PBEsol+U run on Mg2SiO4 [P-3m1], Mo substituting for Si, 1 in 6 finished: net magnetic moment of the simulation cell (spin only) = 2.001 Bohr magnetons, max. atomic spin moment m_s = 1.740 Bohr magnetons
r²SCAN+D4 run on MgS [No. 59], Bi-for-Mg substitution (site 2 of 2), 1/24 substitution finished: net magnetic moment of the simulation cell (spin only) = 1 Bohr magnetons
PBEsol run on CsAgPSe3 [No. 14], S-for-P substitution, 1/4 substitution (remark: doubtful: the moment doesn't fit the electron count, so bands are partly filled on this k-mesh) finished: net magnetic moment of the simulation cell (spin only) = 0.888 Bohr magnetons, max. atomic spin moment m_s = 0.178 Bohr magnetons
revTPSS run on ordered HfSnS1.5Se2.5 [No. 156], neutral Hf vacancy defect (next to 6 Se), cell size N_atoms = 36 (remark: doubtful: the moment doesn't fit the electron count, so bands are partly filled on this k-mesh) finished: net magnetic moment of the simulation cell (spin only) = 1.892 Bohr magnetons, max. atomic spin moment m_s = 0.198 Bohr magnetons